First-principles data

* HfSSe(Se-Hf-S)/HfS2 in AbC BcA stacking, HfSSe on top and its atoms listed from the bottom, stacking listed bottom to top, anions in uppercase, layers strained to a common in-plane lattice constant: optB86b-vdW (remark: not checked against measurements) potential step (top vacuum minus bottom vacuum) 18.7 mV, ω_shear (rigid layers) 10.0 1/cm, interlayer breathing mode of rigid layers 29.2 1/cm
* GaSe-supported ZrSSe layer (Se-Zr-S bottom to top) in AbbA CaB registry, stacking listed bottom to top, anions in uppercase, layers strained to a common in-plane lattice constant: optB86b-vdW (remark: not checked against measurements) potential step (top vacuum minus bottom vacuum) 48.4 mV, ω_shear (rigid layers) 12.5 1/cm, interlayer breathing mode of rigid layers 29.0 1/cm
* SnSSe on PtSe2 with the Se plane at the interface (Se-Sn-S upward), midway between AbC AbC and AbC BcA stacking, stacking listed bottom to top, anions in uppercase, layers strained to a common in-plane lattice constant: rev-vdW-DF2 (remark: not checked against measurements) potential step (top vacuum minus bottom vacuum) -261.8 mV
* antiparallel bilayer of MgBr2 on HfSe2 with AbC CbA stacking, stacking listed bottom to top, anions in uppercase, layers strained to a common in-plane lattice constant: HSE06-D3(BJ) on r2SCAN+rVV10 geometries (remark: not checked against measurements) potential step (top vacuum minus bottom vacuum) 67.3 mV
* AbC BaC-stacked HfSSe on ZrS2, with HfSSe ordered Se-Hf-S from the bottom, stacking listed bottom to top, anions in uppercase, layers strained to a common in-plane lattice constant: optB86b-vdW (remark: not checked against measurements) potential step (top vacuum minus bottom vacuum) -33.9 mV, ω_shear (rigid layers) 14.1 1/cm, interlayer breathing mode of rigid layers 33.9 1/cm